First-principles data

monoclinic hafnium oxide, F(O) center, most favourable atomic arrangement for each defect charge / HSEsol (remark: not checked against measurements) / relaxation volume for q = +1, EF at the VBM -0.9 Å^3 / relaxation volume of the defect with charge +1, electron chemical potential at the CBM 0.9 Å^3 / dE_f/dε_∥ ((001) biaxial strain, tension positive, charge state +1, EF = E_VBM) 8 meV/% / slope of defect formation energy vs. tensile strain, uniaxial stress along [100], charge +1, Fermi level at the valence band edge 36 meV/%
amorphous In-Ga oxide (In:Ga = 1:1), O atom (bonded to 3 In and 1 Ga at 1.84 to 2.30 Å), defect-free, quenched sample 1 / LAK on r2SCAN geometries (remark: such values missed their lab check; a learned potential made the glass) / ¹⁷O quadrupole coupling constant (C_Q) -2.88 MHz
ZrAl₃ (zirconium trialuminide) [I4/mmm], (103) slab, outer planes as cut: Al/Al/Zr/Al at depths of 0.0/0.4/0.8/1.2 Å, axes: 4.0 × 4.0 × 17.3 Å / optB88-vdW//rev-vdW-DF2 (remark: not checked against measurements) / work function 3.95 eV; vs measured: ZrAl3 (phase not stated): work function = 3.31 eV (1400 K, approximate)
3-layer stack of GaS in AbbA CaaC AccA stacking, stacking listed bottom to top, anions in uppercase / optB86b-vdW (remark: not checked against measurements) / valence band edge Ev relative to the vacuum above the top surface -5.971 eV / energy of the conduction band bottom with the top-side vacuum level set to zero -4.072 eV